1. InSnBi in F-43m, (110) surface, 10.3 Å film: r²SCAN surface energy per unit area 0.26 J m-2
2. Ti2FeIr in P4/mmm, (110) surface, 6.3 Å film: GGA-PBEsol surface energy per unit area 2.44 J m-2
3. Cu<sub>3</sub>Ag in P4/mmm, (110) facet, 7.6 Å film: EAM (force field) surface energy per unit area 1.18 J m-2
4. Nb2Ru in P-3m1, (10-10) surface, 11.7 Å film: r²SCAN surface energy per unit area 2.74 J m-2
5. AlPd<sub>7</sub>Ge<sub>2</sub> in I4/mmm, (100) facet, 4.0 Å film: HSE06 (remark: doubtful: it includes the strain energy of another functional's geometry) surface energy per unit area 1.28 J m-2
6. Ba<sub>2</sub>HgAsBi in Cmc2<sub>1</sub>, (100) facet, 9.6 Å film: SevenNet-l3i5+D3(BJ) (machine-learned potential) surface energy per unit area 0.55 J m-2
7. Ga<sub>3</sub>Co<sub>4</sub>Hf<sub>2</sub> in C2/m, (010) facet, 8.6 Å film: PET-OMat-S (machine-learned potential) surface energy per unit area 1.46 J m-2
8. CrMgRbBr<sub>6</sub> in P312, (11-20) facet, 13.3 Å film: r²SCAN surface energy per unit area 0.22 J m-2
9. GaBiO<sub>3</sub> in R-3, (11-20) facet, 7.8 Å film: r2SCAN+D3(BJ)-ATM surface energy per unit area 0.81 J m-2
10. VHfO<sub>4</sub> in P2/c, (010) facet, 10.2 Å film: r²SCAN surface energy per unit area 0.99 J m-2
11. PdNiCu2 in R-3m, (11-20) surface, 3.9 Å film: EAM (force field) surface energy per unit area 1.81 J m-2
12. MgAu2Ga in P63/mmc, (10-10) surface, 7.6 Å film: r2SCAN+SOC (remark: doubtful: it includes the strain energy of another functional's geometry) surface energy per unit area 1.27 J m-2